First-principles data

Calculations on a (110) slab of GdHg (ca. 13 Å thick, outermost gadolinium exchanged for lanthanum) with r²SCAN yield a work function φ of 2.90 eV.
Calculations on Y6BSe3S2(010) [C2/m] (5.9-Å-thick slab) with HSE (remark: doubtful: it includes the strain energy of another functional's geometry) yield a surface energy γ of 0.95 J/m^2.
With r²SCAN, we obtain for YPdAuAg(100) [I-4m2] (8.3-Å-thick slab) a surface energy γ of 1.17 J/m^2.
Calculations on MgY2Ag [P4/mmm] with GGA-PBEsol yield a theoretical band gap of 0.00 eV.
Calculations on SrPt2In3(110) [Cmcm] (20.2-Å-thick slab) with HSE yield a work function φ of 2.40 eV.
With HSE, we obtain for orthorhombic perovskite yttrium indium oxide(100) (5.8-Å-thick slab) a theoretical direct gap Eg,dir of 3.349 eV.
With r²SCAN, we obtain for a carbon substitutional on oxygen in La9Al3O2 [P-3m1] (on 1 of 4 sublattice sites) an electronic DOS in a window of about ±0.4 eV centered on the Fermi energy of 0.821 states/eV per atom.
With vdW-DF-C09, we obtain for a 2D sheet of Te2Se [R3m] (2-layer) (remark: doubtful) a valence band maximum below the vacuum level of 5.88 eV.
With LDA (VWN), we obtain for CrNi4 [I4/m] an electronic DOS in a window of about ±0.2 eV centered on the Fermi energy of 1.257 states/eV per atom.
With optPBE-vdW, we obtain for Na2MgIrO4 [P2/m] an electronic DOS in a window of about ±0.4 eV centered on the Fermi energy of 0.448 states/eV per atom, a spin polarisation near the Fermi level of -27.40 % and a max. atomic spin moment ms of 0.472 μ_B.
Calculations on a chlorine substitutional on oxygen (site 4 of 6) in VO3 [C2/m] (on 1 of 24 sublattice sites) with B1WC yield a theoretical largest spacing between adjacent energy levels near the Fermi level of 1.726 eV, a theoretical highest occupied to lowest unoccupied eigenvalue gap of 1.091 eV and a max. atomic spin moment ms of 0.818 μ_B.
Calculations on a magnesium substitutional on indium in CuIn2Bi2 [C2/c] (on 1 of 12 sublattice sites) with HSE yield a substitution energy E_sub of -0.30 eV.
Calculations on a (110)-oriented surface of yttrium hexaboride (YB6) [Pm-3m] (5.8-Å-thick slab) with HSE yield an electronic DOS in a window of about ±0.2 eV centered on the Fermi energy of 0.305 states/eV per atom.
With EAM (force field), we obtain for PtNi2Cu3 [P-6m2] a frequency of the lowest Γ-point optical mode (negative values denote imaginary frequencies) of 41.68 1/cm.
With r²SCAN, we obtain for Pt5Ge(110) [C2/m] (13.4-Å-thick slab) a ⟨dNN⟩ of 2.529 Å, a z_max − z_min of the slab's atomic positions of 11.60 Å and a shortest nearest-neighbor distance of 2.478 Å.
When undoped Al2O3 (θ, C2/m) is measured, the band gap is 7.4 eV. Calculations on an arsenic substitutional on oxygen (site 1 of 3) in theta-aluminum oxide (on 1 of 36 sublattice sites) with GGA-PBEsol yield a theoretical largest spacing between adjacent energy levels near the Fermi level of 2.252 eV and a theoretical highest occupied to lowest unoccupied eigenvalue gap of 0.358 eV.
Calculations on Cs2RbKCd4Sb4 [C2/m] with GGA-PBEsol yield an average distance d_avg from K to the 12 nearest atoms of 3.815 Å and an average distance d_avg from Rb to the 12 nearest atoms of 3.823 Å.
Calculations on a platinum substitutional on nickel (8-fold site) in CaCu5-type YbNi5 (on 1 of 30 sublattice sites) with PET-OMat-S (machine-learned potential) yield a substitution energy E_sub of -0.74 eV.
Calculations on a neutral tin vacancy defect in Pd3Sn2S2 [I213] (28-atom host supercell, chemical potentials taken from the elemental phases) with HSE (remark: doubtful: it includes the strain energy of another functional's geometry) yield a formation energy E_f of 1.21 eV.
With LDA, we obtain for a neutral indium vacancy defect (site 1 of 2) in Ni6In2SnSb [Pmm2] (30-atom host supercell, chemical potentials taken from the elemental phases) (remark: doubtful: it includes the strain energy of another functional's geometry) a formation energy E_f of 3.33 eV.
With r²SCAN, we obtain for MgCdSeTe [Cc] a theoretical largest spacing between adjacent energy levels near the Fermi level of 1.970 eV and a theoretical highest occupied to lowest unoccupied eigenvalue gap of 1.970 eV.
With HSE, we obtain for Ni2AuCu [P4mm] (remark: doubtful: the run may have ended in a false, metastable or unconverged electronic or spin state) an electronic DOS in a window of about ±0.2 eV centered on the Fermi energy of 0.355 states/eV per atom, a spin polarisation near the Fermi level of -42.45 % and a max. atomic spin moment ms of 1.048 μ_B.
Calculations on a tantalum substitutional on zinc in zinc metagermanate ilmenite (x_Ta = 25%) with HSE yield a theoretical largest spacing between adjacent energy levels near the Fermi level of 1.596 eV and a theoretical highest occupied to lowest unoccupied eigenvalue gap of 0.000 eV.
With LDA, we obtain for Cu2Ni3Ge2(0001) [R-3m] (12.3-Å-thick slab) an electronic DOS in a window of about ±0.2 eV centered on the Fermi energy of 0.432 states/eV per atom.